DFT results

With r²SCAN, we obtain for PdW2Ta (P4/mmm, no. 123) a G of 116 GPa and a Young's modulus of 303 GPa.
Calculations on Nb2BaO4 (Cmm2, no. 35) with r²SCAN yield a G of 66 GPa and a Young's modulus of 173 GPa.
Calculations on Mo2VO6 (P4_2/mnm, no. 136) with r²SCAN yield a G of 126 GPa and a Young's modulus of 325 GPa.
With r2SCAN+rVV10, we obtain for Pd2RbGe2 (I4/mmm, no. 139) a G of 10 GPa and a Young's modulus of 27 GPa.
With r2SCAN+D4, we obtain for Sc4Se3SCl4 (Cmm2) a G of 19 GPa and a Young's modulus of 47 GPa.
Calculations on CaBaCs4H8 (Cmmm, no. 65) with r²SCAN yield a G of 9 GPa and a Young's modulus of 23 GPa.
With r²SCAN, we obtain for Ba3FeMo2O12 (C2/c) a G of 23 GPa and a Young's modulus of 62 GPa.
Calculations on Cs2NaAsO3 (P213) with r2SCAN+rVV10 yield a G of 6 GPa and a Young's modulus of 18 GPa.
Calculations on Ru2Ga5Ge (Pnnm) with PBEsol yield a G of 50 GPa and a Young's modulus of 133 GPa.
Calculations on Zn2Cu2ScYP4 (P3m1, no. 156) with r²SCAN yield a G of 58 GPa and a Young's modulus of 146 GPa.
With r²SCAN, we obtain for WO3 (P-3m1, no. 164) a G of 56 GPa and a Young's modulus of 148 GPa.
Calculations on Ga2ZnTa (Cmmm, no. 65) with PBEsol yield a G of 72 GPa and a Young's modulus of 184 GPa.
Calculations on Sn2Hf11N10 (P-6m2, no. 187) with r²SCAN yield a G of 115 GPa and a Young's modulus of 289 GPa.
With r²SCAN, we obtain for Pt50Cs (I4/m, no. 87) a G of 45 GPa and a Young's modulus of 128 GPa.
With r²SCAN, we obtain for Ir2MgSc (Fm-3m, no. 225) a G of 81 GPa and a Young's modulus of 210 GPa.
With r²SCAN, we obtain for Ti9Ni7Ge8 (Pm) a G of 79 GPa and a Young's modulus of 203 GPa.
With r²SCAN, we obtain for MgLa4Si4 (Pnma, no. 62) a G of 25 GPa and a Young's modulus of 65 GPa.
With r²SCAN, we obtain for VGaO4 (P-1, no. 2) a G of 49 GPa and a Young's modulus of 128 GPa.
With r²SCAN, we obtain for Ag2Nb13S24 (P3m1) a G of 25 GPa and a Young's modulus of 65 GPa.
Calculations on D03 WTa3 (Fm-3m, no. 225) with r²SCAN yield a G of 74 GPa and a Young's modulus of 200 GPa.
With r²SCAN, we obtain for Nb12Rb4O19 (I4/mmm, no. 139) a G of 72 GPa and a Young's modulus of 184 GPa.
Calculations on NiAg2SiSe4 (P1, no. 1) with r2SCAN+rVV10 yield a G of 13 GPa and a Young's modulus of 36 GPa.
Calculations on NbTi2N4 (Cmmm, no. 65) with PBEsol yield a G of 161 GPa and a Young's modulus of 387 GPa.
Calculations on ZnCdTe2 (R3m, no. 160) with r2SCAN+rVV10 yield a G of 18 GPa and a Young's modulus of 48 GPa.